Simulation summary

the reaction Al(C2H5)(dmap)* → Al(dmap)* + C2H5* on Al-terminated Ni2Al3(10-11), dmap: 1-dimethylamino-2-propoxide by harmonic transition-state theory on rev-vdW-DF2 (remark: this method missed its lab check on barriers) → log10 of the forward rate constant in s⁻¹ (200 °C) 4.7, log10 of the forward rate constant in s⁻¹ (300 °C) 6.1, log10 of the forward rate constant in s⁻¹ (400 °C) 7.1, log10 of the backward rate constant in s⁻¹ (300 °C, per site at unit coverages) 4.7
palladium at the coincidence-lattice interface of rhodium (111) with the (0001) face of β-phase Si3N4, area per solute 1.56 nm², supercell with 25:3 surface cells, rotation angle 30°, in-plane strains in Si3N4 of 2% and 2% by r2SCAN meta-GGA (remark: this method missed its lab check; an idealized interface, with no sites tried inside the Si3N4; the host has moments that may be an artifact; the fracture surfaces are metastable) → Rice-Wang change in the work of separation per solute atom (negative if embrittling) (solute on the Rh fracture surface) 0.06 eV, change in the work of separation per area (solute on the Rh fracture surface) 0.01 J/m²
Mo(110) (clean surface), Si atom (in SiH; bonded to H, and to 4 Mo of the surface) of reacted SiH3 (split into SiH (on Mo) and 2 × H (on Mo)), surface concentration Γ = 0.89 nm⁻² by RPBE ΔSCF on r2SCAN+rVV10 geometries (remark: not checked against measurements; other products may be lower) → core-level Si 2p3/2 binding-energy shift (relative to Si bonded to 4 H in gaseous SiH4, after adding the adsorbate-free surface's work function) -4.00 eV
4H-SiC, vanadium substitutional on Si next to a Si vacancy, Si_h–Si_k site pair, M(q = -2) = 1 μ_B, M(q = -3) = 0 μ_B by DD-r2SCAN (remark: the spin is unsure; may be a broken-symmetry spin state; such values missed their lab check) → emission width at 0 K (hole capture at charge -3) 0.35 eV